Computed values

amorphous InGaZnO4 of low density (5.24 g/cm³), O atom (bonded to 2 In and 2 Zn; 2.85 Å from the defect) at interstitial H (charge +1; as a hydroxyl; nearest metals Ga at 2.4 Å, In at 2.6 Å, Zn at 2.7 Å, Ga at 2.9 Å and Zn at 3.4 Å) / r²SCAN (remark: not checked against measurements; a learned potential made the glass; without the cell's charged background, about 0.2 eV higher per unit of positive charge; with the core hole its sign may differ) / initial-state chemical shift of the O 1s binding energy from its mean in the defect-free film -0.12 eV / initial-state O 1s core-level binding energy shift relative to the same atom in the defect-free structure 0.08 eV
non-crystalline In-Ga oxide of metal composition In:Ga = 2:1, O atom (bonded to 1 In and 2 Ga at 1.83 to 2.17 Å), quenched structure 8, no defects / r²SCAN (remark: such values missed their lab check; a learned potential made the glass) / ¹⁷O quadrupolar coupling constant C_Q 6.26 MHz / EFG tensor asymmetry 0.08
non-crystalline In-Zn oxide of metal composition In:Zn = 1:2, O atom (bonded to 1 In and 3 Zn; 2.77 Å from the defect) at interstitial H (charge -1; as H on metal; nearest metals Zn at 1.7 Å, Zn at 1.7 Å, Zn at 2.6 Å, Zn at 2.7 Å and Zn at 2.9 Å) / HSE06 on r2SCAN geometries (remark: such values missed their lab check; a learned potential made the glass; usually not the lowest form at this charge; includes a lasting rearrangement of the glass) / ¹⁷O quadrupolar coupling constant C_Q 2.70 MHz
(-111)-oriented monoclinic HfO₂ after surface hydroxylation (2.3 × 10¹⁴ terminal and 2.3 × 10¹⁴ bridging OH groups/cm²), C atom (in C4H11O3Si; bonded to 3 H and C; one of 2 alike) of the adsorbed product of the step O-Si(OEt)3* + H2O → O-Si(OH)(OEt)2* + EtOH (earlier: Si(OEt)4 binds at O-H and loses OEt as EtOH), adsorbed at an areal density of 0.76/nm² / HSE06 ΔSCF on r2SCAN+rVV10 geometries (remark: not checked against measurements; the product may have lower forms) / ΔEB(C 1s) versus C bonded to 3 H and C in Si(OEt)4 vapour -0.72 eV
bare GaAs(110), recoil ejection of As from the surface, kick 50° from the outward normal at a random open azimuth to the As atom, which has 3 As-Ga bonds to the surface and is outermost, 1.35 nm² cell at 0 K, one trajectory after a recoil of 10.06 eV / r2SCAN molecular dynamics / normal component of the As kinetic energy after 15.84 fs 3.95 eV / normal component of the As kinetic energy after 32.37 fs 3.93 eV / normal component of the As kinetic energy after 48.48 fs 3.25 eV / normal component of the As kinetic energy after 65.7 fs 2.61 eV / normal component of the As kinetic energy after 86.68 fs 1.94 eV / normal component of the As kinetic energy after 112.17 fs 1.36 eV
clean (110) surface of molybdenum, band of the bend of CH bonded to two C and two Mo (mixed with the bend of CH bonded to two C and Mo; C-C stretch of CH bonded to two C and Mo; the 4th highest in wavenumber of 7 such; 2 modes per cell) at the reacting site before the step C5H5* → C5H4* + H* (earlier: Cp is adsorbed alone), 1.1 nm² surface cell / GGA-PBEsol (remark: such values missed their lab check in r2SCAN+rVV10) / intensity-weighted band center in the harmonic approximation 1002 cm^-1
reaction Ta(HN(CH3)2)(N(CH3)2)4(NH2)* → Ta(N(CH3)2)4(NH2)* + HN(CH3)2* on N-terminated ε-TaN(10-11) / harmonic transition-state theory on rev-vdW-DF2 (remark: this method missed its lab check on barriers) / log10(kf/s⁻¹) at 200 °C 10.4 / log10(kf/s⁻¹) at 300 °C 11.0 / log10(kf/s⁻¹) at 400 °C 11.4 / log10 of the reverse rate constant in s⁻¹ at 300 °C, per site at unit coverages -12.5
(Ca, Sn)-codoped w-AlN with Ca on 12.5% and Sn on 12.5% of cation sites, zero stress, single Al₃₆Ca₆Sn₆N₄₈ SQS, homogeneous polarization switching via the nonpolar h-BN-like phase / GGA-PBEsol (remark: not checked against measurements) / barrier height for polarization switching 204.4 meV per formula unit / energy difference between the reversed and initial states at fixed dopant positions -9.2 meV per formula unit / Ps along c (ΔP/2) 122.0 μC/cm2
elementary step Ti(N(CH₃)₂)2(NH₃)Cl₂(ads) → Ti(N(CH₃)₂)2(NH₂)Cl₂(ads) + H(ads) on N/Ti-terminated TiN(100) / harmonic transition-state theory on optB88-vdW//rev-vdW-DF2 (remark: the same calculation in rev-vdW-DF2 missed its lab check on barriers) / log10(kf/s⁻¹) at 200 °C -1.3 / log10(kf/s⁻¹) at 300 °C 1.1 / log10(kf/s⁻¹) at 400 °C 2.7 / log10 of the reverse rate constant in s⁻¹ at 300 °C, per site at unit coverages 3.4
transition state 1 of HF₂⁻ cleaving the Si-O bond between Si(CH₃)(OH)₂ and OSiH₃ in an organosilicate low-k dielectric cluster model, in water, 2 further explicit waters, etchant at 1 mol/L, associative path; at this point: Si-F forms / ωB97M-V/SMD//B3LYP-D4 / Wiberg bond index of the Si–O bond to the leaving group 0.62 / intrinsic atomic orbital (IAO) charge on the Si center 1.81 e / partial charge on the leaving oxygen from intrinsic atomic orbital analysis -1.04 e / WBI of the forming Si–F bond 0.23
OsAl [#221], Ar interstitial migration, highest-energy transition state of 3D migration, Ar with 3 Os and 2 Al neighbors, host Os off-site / r²SCAN / shortest Ar-Os interatomic distance 2.13 Å / shortest Ar-Al interatomic distance 2.18 Å / distance from Ar to the nearest ideal Os lattice site (vacant) 1.37 Å / Ar hop length 1.59 Å
clean (0001) surface of cobalt, N atom (in C5H16NSi2; bonded to H and 2 Si, and to Co of the surface) of reacted SiMe3(NHSiMe3) (split into C5H16NSi2 (on Co) and CH3 (on Co)), adsorbed at an areal density of 0.68/nm² / r2SCAN ΔSCF on r2SCAN+rVV10 geometries (remark: not checked against measurements; other products may be lower) / core-level N 1s binding-energy shift (relative to N bonded to H and 2 Si in gaseous SiMe3(NHSiMe3), after adding the adsorbate-free surface's work function) -0.34 eV / initial-state part of the N 1s shift (relative to N bonded to H and 2 Si in gaseous SiMe3(NHSiMe3), after adding the adsorbate-free surface's work function) 2.26 eV / final-state (screening) part of the N 1s shift (relative to N bonded to H and 2 Si in gaseous SiMe3(NHSiMe3), after adding the adsorbate-free surface's work function) -2.60 eV
amorphous In-Ga-Zn oxide (In:Ga:Zn = 2:3:1), In atom (with a share of the trapped electrons; neighbours O at 2.21, 2.26, 2.50 and 2.52 Å; nearest metal In at 2.91 Å; 2.82 Å from the defect) at interstitial H (charge -1; as a hydroxyl; nearest metals Ga at 2.3 Å, Ga at 2.3 Å, Ga at 2.7 Å, In at 2.8 Å and In at 2.9 Å) / r²SCAN (remark: a learned potential made the glass; metals trap two of the electrons, and in HSE06 such forms are almost never as stable as charge +1) / number of s electrons gained within the atom's sphere on introducing the defect 0.33
the reaction WH2Cp2(g) + 4 CH3OH(g) → W(s) + 5 C2H4(g) + 4 HCHO(g) / ωB97M-V with measured sublimation enthalpies (remark: this method missed its lab check) / ΔH_rxn(298 K) 3.60 eV
4H-SiC, F_C defect, polytype 4H, h site of the C sublattice, charge q = -1, relaxed geometry with off-site F / PBEsol (partly with r2SCAN force constants) + T-matrix (remark: not checked against measurements; the defect's scattering is probably a little low; a charged defect's resonance can depend on the cell's size; from a small supercell, whose images affect the defect strongly) / lowest resonance frequency of phonon scattering from scattering phase shifts, sharp and broad resonances alike 4.4 THz
O vacancy with added 2 H near the interface of SiO2 on Si(001) (model 2), 5.2 Å deep in a-SiO₂, measured from interface 1 / r²SCAN (remark: one site in one model; this method missed its lab check) / Si-H bond length, charge state 0 1.463 Å / Si-H stretch harmonic vibrational frequency in the 0 charge state 2328 cm^-1 / anharmonic Si-H stretch LVM frequency, charge state 0 2265 cm^-1 / harmonic ν(Si-D) at q = 0 1675 cm^-1 / anharmonic stretch wavenumber of the Si-D bond, charge 0 1642 cm^-1
hexagonal La₂O₃, (Al_La + F_O) complex, charge 0, spin 1/2, on the O site with 6 La at a mean 2.73 Å, about C1 symmetry, nucleus: Al with 4 O at 1.79 to 1.81 Å, part of the defect, 3.95 Å from the atom with the most spin / r2SCAN on HSE06 geometries (remark: the cell is far too small for this state) / ²⁷Al quadrupolar coupling constant 7.81 MHz / net unpaired spin inside the atomic Voronoi polyhedron 0.004 electrons
aqueous conversion of [Ce(NO2)(H2O)7]²⁺ (distorted capped square antiprismatic, doublet, ligand bound by 2 O) to [Ce(NO2)(H2O)8]²⁺ (tricapped trigonal prismatic, doublet, ligand bound by 1 N), balanced by liquid water; ligand, in any protonation state: nitrite / ωB97M-V/SMD//B3LYP-D4 with no outer waters (remark: not checked against measurements) / standard Gibbs free energy change at 25 °C 26.7 kJ/mol
the reaction CH3* → CH2* + H* on Ir(211) precovered with 8.2 CH3 per nm², 1.09 nm² cell / harmonic transition-state theory on r2SCAN+rVV10//rev-vdW-DF2 (remark: the same calculation in rev-vdW-DF2 missed its lab check on clean surfaces' barriers; the layer rearranges into a higher form than its reference, and a lower one may exist; the barrier may be too high, as the path starts above the reactants' lowest state) / log10 of the reverse rate constant in s⁻¹ at 300 °C, per site at unit coverages 6.4
monoclinic ZrO₂ [#14], (F_O + Y_Zr) complex, charge 0, on the O site with 3 Zr at 2.05 to 2.16 Å, atom: F with 2 Zr at 2.13 to 2.27 Å, 1 Y at 2.24 Å and 4 O at 2.51 to 2.76 Å, part of the defect / HSE06 ΔSCF on r2SCAN geometries (remark: such values missed their lab check, which had only other elements) / F 1s core-level shift with respect to F_O in the +1 charge state -0.26 eV
non-crystalline In-Ga oxide of metal composition In:Ga = 1:1, H atom (neighbours Ga at 1.76 Å (which has 4 O), In at 1.86 Å (5 O); nearest O at 2.38 and 2.53 Å) at interstitial H (charge -1; as H on metal; nearest metals Ga at 1.8 Å, In at 1.9 Å, In at 3.0 Å, In at 3.6 Å and In at 3.7 Å) / LAK on r2SCAN geometries (remark: such values missed their lab check, which had only other elements; a learned potential made the glass; usually not the lowest form at this charge; includes a lasting rearrangement of the glass) / C_Q(²H) 0.084 MHz / EFG tensor asymmetry 0.05
wurtzite AlN [P63mc], B on Al's site next to Si on Al's site, charge +1, C1 symmetry, local vibrational mode: the 3rd highest of 4, mostly of atoms other than the defect's B and Si, in a phonon gap / r²SCAN (remark: its lab check passed, but had no case like this) / ν_harm 604 cm^-1 / harmonic wavenumber after ¹⁴N → ¹⁵N isotope substitution at an N site 1.55 Å from the defect B atom 598 cm^-1
reaction MoH2(NH3)Cp2* → MoH(NH3)Cp2* + H* on Mo/N-terminated β-Mo2N(001) / r2SCAN+rVV10//rev-vdW-DF2 (remark: this method puts whole depositions too far uphill; an adsorbate's ring lies on the surface, and has nearly left its metal) / ΔE of reaction with adsorbates at infinite separation 0.14 eV
Si₂H₆ adsorbed on Co/Si-terminated CoSi(100) precovered with 0.6 iPr-dad per nm², 1.56 nm² cell, iPr-dad: 1,4-diisopropyl-1,4-diazabutadiene / optB88-vdW//rev-vdW-DF2 (remark: the same calculation in rev-vdW-DF2 missed its lab check on clean surfaces; it may split as it lands) / binding energy to the surface (negative if bound) -2.28 eV
amorphous In-Ga-Zn oxide (In:Ga:Zn = 3:1:1), In atom (neighbours O at 2.10, 2.21, 2.23, 2.35 and 2.40 Å; H at 1.81 Å; nearest metal Zn at 2.95 Å; 1.81 Å from the defect) at an O vacancy with one H 2.2 Å away (charge -1; as H on metal; the missing O was bonded to 2 In and 1 Zn; the metals nearest to the vacant site are In at 1.6 Å, Zn at 1.7 Å, In at 2.4 Å, Ga at 3.3 Å and In at 3.5 Å) / LAK on r2SCAN geometries (remark: such values missed their lab check, which had only other elements; a learned potential made the glass; it may ionize in a larger cell; metals trap two of the electrons, and in HSE06 such forms are almost never as stable as charge +1) / QCC C_Q for In-115 -348 MHz / EFG tensor asymmetry 0.44
Si(100)-2×1 with the dangling bond of every dimer atom saturated by one H, etch step (*Si)2(*SiH)SiH + CF3(g) → (*Si)2(*SiH)Si• + CHF3(g) (CF3• taking H), cell area 1.18 nm² / r2SCAN+rVV10 (remark: so low a frequency is only rough) / lower bound on the wavenumber of the unstable (imaginary) mode at the TS 178 cm^-1
adsorbed Pt atom (Pt_ad) on free-standing monolayer 1T-SnSe₂ / r2SCAN+rVV10 + SOC (remark: the adatom has sunk in, nearly as a split interstitial; such values missed their lab check) / charge-state transition level (2+/+) referenced to the VBM -0.23 eV / charge-state transition level (2+/+) under the CBM 1.31 eV / (+2/+1) charge transition level relative to the vacuum level -6.53 eV / charge-state transition level (+/0) referenced to the VBM 0.32 eV / charge-state transition level (+/0) under the CBM 0.76 eV / (+1/0) charge transition level relative to the vacuum level -5.97 eV
(111) face of bare platinum, ordered monolayer of the carboxylic acid C7HF5O2 (R-COOH → RCOO* + ½ H2, R = pentafluorophenyl), 3.75 molecules/nm², 2 per cell / BEEF-vdW on rev-vdW-DF2 geometries (remark: not checked against measurements) / grafting energy per molecule from the vapour onto the ungrafted surface (favourable when negative) -0.48 eV / work function of the surface without the monolayer 5.92 eV
β-Si₃N₄(0001) surface with 6.0 NH₂/nm² and 6.0 NH/nm², reaction N-Ta(NMe2)4* + NH3 + NH3 → N-Ta(NH2)(NMe2)3* + HNMe2 + NH3 (co-reactant's ligand exchange; following N-H* + Ta(NMe2)5 → N-Ta(NMe2)4* + HNMe2; the grafted Ta is bonded to one NH of the surface), cell area 1.50 nm² / r2SCAN+rVV10 (remark: not checked against measurements) / coadsorption energy of both molecules in the pre-reaction state, negative when bound -0.49 eV / energy of the separated products relative to the separated reactants -0.03 eV / reaction energy from separated reactants to separated products at the most favorable site found -0.17 eV / E(adsorbed products before desorption) − E(separated reactants) -0.76 eV / energy of desorption of both gaseous products 0.73 eV
alpha-quartz SiO₂, (B_Si + Mg_Si) complex, ground-state configuration in each charge state / HSE (remark: energies and stresses disagree on it; not checked against measurements) / pressure derivative of the (-1/-2) level position above the valence-band maximum -76 meV/GPa / pressure coefficient of the energy separation from the (-1/-2) level up to the CBM 181 meV/GPa
Ru [#194], Mn randomly substituted for Ru, 3.1 per 100 host sites, ferromagnetic initial configuration / LDA on PBEsol geometries / mean absolute value of the on-site magnetic moments mi 0.00 μ_B / largest local magnetic moment magnitude 0.07 μ_B
rearranged form of fluorinated β-Ga2O3(010), with terminal F and bridging F, recoil ejection of O from the surface, PKA: O with 3 O–Ga bonds to the surface, depth from topmost atom: 1.75 Å, E_PKA = 9.664 eV, direction: outward normal, cell: 1.37 nm², temperature: 0 K, one trajectory / r2SCAN molecular dynamics / normal component of the O kinetic energy after 74.83 fs 0.43 eV / normal component of the O kinetic energy after 95.83 fs 0.38 eV